Simulation summary

Compound & Space group & Case & Functional & Remark & Volume [Å³/atom] \\
\hline
Cd$_2$Sn$_2$As$_2$BiSb & C2 & - & HISS & - & 31 \\
Sc4In3GaO12 & P-1 & - & TM & - & 12 \\
Ag3IrAu2 & P4/mmm & - & r2SCAN meta-GGA & - & 17 \\
BiGaF$_6$ & R$\bar{3}$ & -1% biaxial strain in the (11-20) plane & DFT-LDA & - & 13 \\
AgCoB & P4/nmm & - & r2SCAN meta-GGA & - & 11 \\
PdPtSi & F$\bar{4}$3m & - & HSE06 hybrid DFT & - & 15 \\
CaRhZn$_2$ & R3m & - & WC & - & 20 \\
Cs2Cd2SPo2 & C2/m & - & DFT (PBEsol) & - & 38 \\
In$_2$Ga$_3$P$_2$As$_3$ & Imm2 & +2% biaxial strain in the (001) plane & optB88-vdW & - & 26 \\
CuAgB$_2$S$_2$Se$_2$ & C2 & - & r2SCAN+D4 & - & 16 \\
NbMoPd & P4/nmm & -1% biaxial strain in the (001) plane & r2SCAN meta-GGA & - & 16 \\
VWMo$_2$S$_6$Se$_2$ & P1 & - & r2SCAN+D3(BJ) & - & 18 \\
Cd$_2$Sn$_2$ZnSe$_5$ & R3m & - & Hartree-Fock & doubtful: it relaxed to a cell whose proportions differ from the given one's by over 8% & 36 \\
ScNiCuZn & F-43m & - & r2SCAN+rVV10 & - & 14 \\
NbW3 & P4/mmm & - & r2SCAN meta-GGA & - & 16 \\
HfV$_2$Rh$_9$ & P$\bar{3}$m1 & - & optPBE-vdW & - & 14 \\